CH3CH2CHC adsorbed on W(110) by rev-vdW-DF2 -> closest C(ads)–W(surf) contact 2.10 angstrom, closest H(ads)–W(surf) contact 2.10 angstrom, longest C-C bond length in the adsorbate 1.52 angstrom, r(C–H) within the adsorbate 1.16 angstrom